DFT results

We ran HSE06 on interstitial H near the SiO₂/Si₀.₇₅Ge₀.₂₅(110) interface, with the Si₀.₇₅Ge₀.₂₅ strained to Si (Si₀.₇₅Ge₀.₂₅ side of interface 2, 0.6 Å in, coordinated by 2 Si when charged +1 and by 1 Si when charged -1) (remark: one site in one model; this method missed its lab check) and found that its transition level above valence band of Si0.75Ge0.25 (+1/-1) is 0.45 eV, its transition level below conduction band of Si0.75Ge0.25 (+1/-1) is 0.44 eV, its transition level above valence band of amorphous SiO2 (+1/-1) is 4.32 eV and its transition level below conduction band of amorphous SiO2 (+1/-1) is 3.15 eV.
We ran HSE06 on interstitial H near the interface of HfO2/SiO2 on Si0.75Ge0.25(001) strained to Si (1.6 Å into the amorphous SiO2 from interface 1, the upper (001) face of Si0.75Ge0.25 against SiO2, bonded to 1 O at charge +1, bonded to 1 Si at charge -1) (remark: one site in one model; one charge is only metastable; a lower state of another sort isn't counted; its depth differs with its charge; this method missed its lab check) and found that its transition level above valence band of Si0.75Ge0.25 (+1/0) is 1.20 eV, its transition level below conduction band of Si0.75Ge0.25 (+1/0) is -0.29 eV, its transition level above valence band of amorphous SiO2 (+1/0) is 5.31 eV, its transition level below conduction band of amorphous SiO2 (+1/0) is 2.17 eV, its transition level above valence band of amorphous HfO2 (+1/0) is 4.66 eV and its transition level below conduction band of amorphous HfO2 (+1/0) is 0.90 eV.
When a Si vacancy near the interface of pseudomorphic Si₀.₇₅Ge₀.₂₅ on Si(001) (2.1-Å depth into Si₀.₇₅Ge₀.₂₅ relative to interface 1, bonded to 4 Si atoms) is calculated with HISS (remark: one site in one model; the same calculation in HSE06 missed its lab check), the transition level above valence band of Si0.75Ge0.25 (-1/-2) is 0.95 eV.